WNbO4 (Cmmm) by PET-MAD-S 1.6 (machine-learned potential) -> volume per atom 11.4 Å³ per atom
orthorhombic RuB$_{2}$(100) slab, 8.5 Å film by PBEsol -> specific surface energy 2.90 J m-2
SnSi3 (R3m), Bi substituting for Si (next to 4 Si), 4.76% Bi by PBEsol -> cell parameter a 4.091 angstrom, c-axis length 19.89 angstrom, average distance from the impurity site to the 4 nearest atoms 2.737 angstrom, per-atom volume change ΔV/V$_{0}$ 2.943 %
TaMoSe$_{4}$ (P$\bar{6}$m2), neutral tantalum self-interstitial ($\mathrm{Ta_{i}}$), 24-atom cell by SCAN -> density of states N(E) averaged over approximately E$_{F}$ ± 0.4 eV 0.282 states/eV per atom
ordered Sn$_{0.5}$Si$_{1.5}$GeC (P3m1) by r2SCAN -> volume per atom 17.0 Å³ per atom
ScTaO$_{4}$ (I4$_{1}$md) by PBE -> orientationally averaged effective hole mass (harmonic average) 2.054 mₑ
LiAlPI (R3m), mercury dopant on a lithium site (HgLi), 1 in 7 by LDA -> substitution energy 0.44 eV
Zn2SnSiO6 (R-3) by PBEsol -> calculated density 6.047 g cm⁻³, average nearest-neighbor distance ⟨d$_{NN}$⟩ 1.923 angstrom, cell parameter a 5.029 angstrom, c-axis length 28.10 angstrom, average distance from Sn to its 6 nearest neighbors 2.050 angstrom
MoN (P63/mmc), (10-10) surface, 4.9 Å film by r²SCAN+D3(BJ)-ATM -> work function φ 4.48 eV; vs experiment: MoN (phase not stated): work function = 5.33 eV (capacitor top electrode material)
gamma-InSe (R3m), two-dimensional structure, 1 layer by HSE06@PBE -> VBM depth below vacuum 6.44 eV
BaSrAlNbO6 (I4/mmm) by SevenNet-l3i5 (machine-learned potential) -> volume per atom 12.9 Å³ per atom
ordered Sn$_{0.2}$Si$_{0.8}$C (P3m1), neutral carbon monovacancy (VC) (site 4 of 5), 30-atom cell, from the pure elements by MACE-MPA-0 (machine-learned potential) -> formation energy E$_{f}$ 2.27 eV